compound	space group	system	functional	remark	result
the reaction RuF5(g) + 5/2 H2(g) → Ru(s) + 5 HF(g)	-	-	CCSD(T) with measured sublimation enthalpies	-	reaction enthalpy at 298 K -6.14 eV
4H-silicon carbide	-	complex formed by vanadium incorporated on the silicon sublattice and a silicon antisite on the carbon site, 4H polytype, charge +2, Cs symmetry, local vibrational mode: the 4th highest of 5, mostly of atoms other than the defect's Si, in a phonon gap	r²SCAN	its lab check passed, but had no case like this	harmonic frequency 677 cm⁻¹
amorphous phase of In-Ga-Zn-O with 4:2:3 cation stoichiometry	-	Ga atom (bonded to 5 O; 3.73 Å from the defect) at an O vacancy holding one H (charge +1; as H on metal; the missing O was bonded to 3 In; nearest metals In at 2.1 Å, In at 2.2 Å, In at 2.4 Å, In at 3.1 Å and In at 3.2 Å)	HSE06 on r2SCAN geometries	such values missed their lab check; a learned potential made the glass	⁷¹Ga quadrupole coupling C_Q (eQV_zz/h) -12.8 MHz
antipolar orthorhombic Pbca ZrO2 with a calcium cation fraction of 3.12% and a compensating oxygen-vacancy concentration of 1.56% of O sites	-	in-plane lattice fixed to the polar phase's (111) plane at -1% biaxial strain, most stable orientation of this phase, one Zr31CaO63 special quasirandom structure	r²SCAN	not checked against measurements	energy relative to the polar orthorhombic Pca2_1 film -12.0 meV per formula unit
Si(111) whose top-layer Si atoms each carry one H	-	etch step (*Si)SiCl3 → *SiCl + SiCl2(g) (SiCl2 leaving), 1.15 nm² surface cell	RPBE//r2SCAN+rVV10	not checked against measurements	ΔEr for forming the adsorbed products, before they desorb 1.19 eV
β-Si3N4(0001) with 6.0 NH2 and 6.0 NH per nm²	-	reaction N-H* + Ta(NtBu)(NEt2)3 → N-Ta(NtBu)(NEt2)2* + HNEt2 (first ligand exchange), 1.50 nm² cell	RPBE//r2SCAN+rVV10	not checked against measurements; includes a rearrangement after desorption	desorption energy of the gas-phase product -2.42 eV
ZrF4 + C2H4 dissociation channel of the isolated ZrF4(C2H4) molecule	-	-	B2GP-PLYP-D3(BJ)//ωB97X-D3(BJ)	not checked against measurements	dissociation energy at 0 K 0.35 eV
tetragonal zirconium orthosilicate (ZrSiO4)	I41/amd	La_Si	DD-RSH-CAM	-	minimum La–O interatomic distance in charge state +3 2.05 Å; La off-site displacement, q = +3 1.26 Å; minimum La–O interatomic distance in charge state +2 2.09 Å; La off-site displacement, q = +2 0.93 Å; minimum La–O interatomic distance in charge state +1 2.13 Å; La off-site displacement, q = +1 0.70 Å
amorphous In-Ga-Zn oxide (In:Ga:Zn = 3:1:2)	-	O atom (bonded to 2 In and 1 Ga; 3.16 Å from the defect) at interstitial H (charge +1; as a hydroxyl; nearest metals In at 2.6 Å, In at 2.6 Å, In at 2.7 Å, In at 3.1 Å and In at 3.3 Å)	r²SCAN	such values missed their lab check; a learned potential made the glass	C_Q (e²qQ/h) of ¹⁷O 6.85 MHz; quadrupole asymmetry parameter η 0.41
aqueous conversion of [Hf(C6H4O2)(OH)3(H2O)]⁻ (distorted octahedral, singlet, ligand bound by 2 phenolic O) to [Hf(C6H4O2)(OH)3(H2O)2]⁻ (pentagonal bipyramidal, singlet, ligand bound by 2 phenolic O)	-	balanced by liquid water; ligand, in any protonation state: catecholate	LC-ωPBE-D3(BJ)/SMD//B3LYP-D4 with no outer waters	not checked against measurements	standard Gibbs energy change at 25 °C 27.6 kJ mol⁻¹
B19 IrW	-	c > a > b	RPBE + Boltzmann transport with electron-phonon scattering	the same calculation in r2SCAN missed its lab check	phonon-limited electrical resistivity along a at 295 K 11.9 μΩ·cm; electron-phonon resistivity at 295 K along [010] 11.7 μΩ·cm; ρph along the c axis at 295 K 12.2 μΩ·cm; phonon-limited ρ (295 K, from direction-averaged σ) 11.9 μΩ·cm; electron mean free path λ at 295 K, from the ρλ product and the phonon-limited resistivity 6.57 nm
N(CH3)3 transfer from adsorbed Al(N(CH3)3) to the Al-terminated Al3Ti(110) surface leaving an adsorbed Al atom	-	-	rev-vdW-DF2	this method missed its lab check	Ea from the adsorbed reactant 0.51 eV
gas-phase dissociative ionization e⁻ + n-C3F7I → C2F5⁺ + CF2I + 2 e⁻	-	parent molecule: heptafluoro-1-iodopropane	r2SCAN-D4//ωB97X-D3(BJ)	-	0 K thermochemical threshold energy 12.63 eV
decomposition of chemisorbed or physisorbed Ti(NH2)F4 to surface-bound Ti(NH2)F3 and F on N/Ti-terminated TiN(100)	-	-	rev-vdW-DF2	-	TS Ti···F distance (bond cleavage) 3.32 Å; abs(ν_imag) at the TS, rigid slab 115 cm⁻¹; net Bader charge on the adsorbate in the activated complex -1.26 e; ΔE_ZPE‡ for the forward reaction -0.01 eV
amorphous SiO2 with 4.1 OH per nm²	-	reaction [C2F3O2]* + Mo(CO)6 → [C2F3O2]Mo(CO)5* + CO at a full inhibitor layer of CF3COOH (bound by CF3COOH + OH* → C2O2F3* + H2O; 3.4 per nm²), 1.45 nm² cell, gas at 10 Pa	transition-state theory on optB88-vdW//r2SCAN+rVV10	not checked against measurements; one patch of a glass that a learned potential made; the slab has a lower form; with estimated vibrations	Arrhenius desorption energy E_des of the gaseous product, T = 250 °C 0.10 eV; 250 °C desorption rate constant of the gaseous product, as log10(k/s⁻¹) 12.6
Sc + Te system (two neutral atoms in free space)	-	most stable electronic state found, E = 0 for the dissociated atoms	scalar-relativistic Hartree-Fock	not checked against measurements	interatomic potential energy U(r) at r = 1.2 Å 86.08 eV; interatomic potential energy U(r) at r = 1.3 Å 59.36 eV; interatomic potential energy U(r) at r = 1.4 Å 41.36 eV; interatomic potential energy U(r) at r = 1.5 Å 28.87 eV; interatomic potential energy U(r) at r = 1.6 Å 19.86 eV; interatomic potential energy U(r) at r = 1.8 Å 8.585 eV
cubic PbLi3	Fm-3m	cell and coordinates from the r²SCAN meta-GGA	PBEsol + Boltzmann transport with a constant mean free path	the same calculation in r2SCAN missed its lab check	ordinary RH at 295 K (low-field limit, negative if electron-like) 2.44 ×10⁻¹⁰ m³/C
Ge + Tc system (two neutral atoms in free space)	-	lowest-energy state found, separate α and β spatial orbitals	scalar-relativistic r2SCAN	-	⟨S**2⟩ at r = 0.3 Å 0.75; ⟨S**2⟩ at r = 0.35 Å 3.75; ⟨S**2⟩ at r = 0.4 Å 3.75; ⟨S**2⟩ at r = 0.45 Å 3.76; ⟨S**2⟩ at r = 0.5 Å 0.75; ⟨S**2⟩ at r = 0.6 Å 0.75
the reaction Ta(NH2)Cp(CO)* → TaCp(NH)(CO)* + H* on N-terminated ε-TaN(10-11)	-	-	r2SCAN+rVV10//rev-vdW-DF2	this method puts whole depositions too far uphill	reaction energy at infinite separation of the adsorbed species -0.75 eV
gas-phase dissociative electron attachment e⁻ + Mo(NtBu)(NMe2) → Mo(NtBu) + NMe2⁻	-	-	ωB97M-V//ωB97X-D3(BJ)	not checked against measurements; a ground state's spin is unsure	0 K thermochemical threshold energy 2.98 eV
Σ59 (7-13)[11-2] symmetric tilt grain boundary in rock-salt TaC	-	-	PBEsol	not checked against measurements	work of separation, W_sep 3.44 J/m²
C	Fd-3m	Sb on C's site, charge +1	HSE06 (partly with r2SCAN force constants) + T-matrix	not checked against measurements; from a small supercell, whose images affect the defect strongly	resonant frequency of phonon–defect scattering 6.6 THz
baddeleyite-type hafnium dioxide	-	H_i–Ti_Hf pair, defect charge of +1	r²SCAN	such values missed their lab check, which had only other elements; the frozen core may make Hf's shifts 10 to 20% too large	defect-induced change in the 4f binding energy of one hafnium atom 2.9 Å from the center of the defect (initial-state model, relative to the perfect crystal) 0.37 eV; defect-induced change in the 4f binding energy of one hafnium atom 3.2 Å from the center of the defect (initial-state model, relative to the perfect crystal) 0.41 eV; defect-induced change in the 4f binding energy of one hafnium atom 3.4 Å from the center of the defect (initial-state model, relative to the perfect crystal) 0.10 eV
amorphous In-Zn oxide (In:Zn = 1:3)	-	O atom (bonded to 3 In and 1 Zn; 2.41 Å from the defect) at an O vacancy holding two H (charge +2; as one H on metal and a hydroxyl; the missing O was bonded to 1 In and 3 Zn; nearest metals Zn at 2.0 Å, Zn at 2.3 Å, Zn at 2.4 Å, In at 2.4 Å and Zn at 3.2 Å)	HSE06 on r2SCAN geometries	such values missed their lab check; a learned potential made the glass	C_Q (e²qQ/h) of ¹⁷O 1.93 MHz